## amorphous InGaZnO4, O atom (bonded to 2 Ga and 1 Zn; to 1 In, 2 Ga and 1 Zn without the defect; 2.47 Å from the defect) at an O vacancy (charge +2; the missing O was bonded to 2 Ga and 1 Zn; nearest metals Ga at 2.3 Å, Zn at 2.4 Å, Ga at 2.4 Å, Ga at 3.1 Å and In at 3.5 Å)
r²SCAN results
remark: not checked against measurements; a learned potential made the glass; without the cell's charged background, about 0.2 eV higher per unit of positive charge; with the core hole its sign may differ
initial-state O 1s core-level binding energy shift relative to the O average in the defect-free film: 0.59 eV
initial-state O 1s core-level shift (CLS) from the same atom's binding energy in the pristine structure: 0.26 eV